With rev-vdW-DF2, we obtain for an ordered monolayer of the carboxylic acid C11H5F17O2 (R-COOH → RCOO* + ½ H2, R = 1H,1H,2H,2H-perfluorodecyl) on bare θ-TaN(0001), ending in Ta (3.84 molecules per nm², 2 per cell) (remark: this kind of calculation missed its lab check; a carboxylate has bent over, and binds through its carbon too) an adlayer thickness from the outermost atom of the uncoated surface to that of the adsorbates, disregarding hydrogen of 14.9 Å. Calculations on a single Ni adatom on hydroxylated monoclinic HfO2(-111), with 2.3 terminal OH and 2.3 bridging OH per nm² (unreacted with the surface) with rev-vdW-DF2 (remark: the same calculation in r2SCAN+rVV10 missed its lab check; the program warned about an electronic state) yield an adsorption energy relative to the isolated gas-phase atom (positive = exothermic) of 2.98 eV. Calculations on the reaction 1/2 F2(g) → F(surface) on 4H-SiC(112̄0), clean before adsorbing 18.6 F nm⁻² (1.07 nm² cell) with HSE06//r²SCAN+rVV10 (remark: r2SCAN+rVV10 missed its lab check on metals; a rebuilt layer, which a real surface needn't reach) yield a mean energy of reaction for building up this coverage from zero of -4.09 eV and a mean reaction energy between 14.9 nm⁻² and this coverage of -3.33 eV. With rev-vdW-DF2, we obtain for an ordered monolayer of the sulfonic acid C8H18O3S (R-SO3H → RSO3* + ½ H2, R = octyl) on clean TiN(100) surface (4.48 molecules per nm², 2 per cell) (remark: this kind of calculation missed its lab check; such tilts were far too large) an average tail tilt angle from the surface normal of 39 degrees. With r2SCAN, we obtain for an O atom (bonded to 1 In and 3 Zn; 3.14 Å from the defect) at an O vacancy (charge 0; the missing O was bonded to 3 Zn; nearest metals Zn at 1.5 Å, Zn at 1.7 Å, Zn at 1.7 Å, Zn at 2.9 Å and Zn at 3.2 Å) in amorphous In-Zn oxide (In:Zn = 1:2) (remark: such values missed their lab check; a learned potential made the glass) a ¹⁷O quadrupole coupling C_Q (eQV_zz/h) of 1.05 MHz and a ηQ of 0.65. Calculations on the reaction COOH* → CO* + OH* on Si-terminated HfSi(210) (axes b < c < a) with r²SCAN+rVV10//rev-vdW-DF2 (remark: the same calculation in rev-vdW-DF2 missed its lab check) yield an activation energy from the adsorbed reactant of 0.32 eV. With r²SCAN+rVV10, we obtain for a surface O atom (bonded to Si, and to Ni of the adsorbate; level with the adsorbate-free surface's top heavy atom) beside the adsorbed product of the step O-Ni(C5H5)* + HCOOH → O-Ni(O2CH)* + CpH (earlier: NiCp2 binds at O-H and loses Cp as CpH) on low-cristobalite SiO₂ (101) facet terminated by single silanols at 4.9/nm² (coverage 0.61 per nm²) (remark: the product may have lower forms) an oxygen–silicon bond length of 1.59 Å and a surface–adsorbate O–Ni bond length of 1.80 Å. With ωB97X-D3(BJ), we obtain for the InClI₂ + HI → InI₃ + HCl TS (protolysis, gas phase) (singlet path) a distance between the H and Cl atoms of the bond being made of 1.74 Å and a MBO of the forming H–Cl bond of 0.29.